When tantalum heminitride (P6$_{3}$/mmc, hexagonal) (lattice parameters set to Re$_{2}$N values) is calculated with r2SCAN meta-GGA, the density of states within about 0.2 eV of the Fermi level is 0.406 states/eV per atom.
We ran HSE03 on omega-phase zirconium and found that its density of states within about 0.2 eV of the Fermi level is 0.758 states/eV per atom and its mean Fermi velocity is 3.336 10⁵ m/s.
We ran PBEsol+D3(BJ) on BaSrCa$_{2}$Cu (P4/mmm, tetragonal) and found that its density of states within about 0.2 eV of the Fermi level is 0.999 states/eV per atom.
When B19 MoIr is calculated with MVS, the density of states within about 0.2 eV of the Fermi level is 0.656 states/eV per atom and the mean Fermi velocity is 5.986 10⁵ m/s.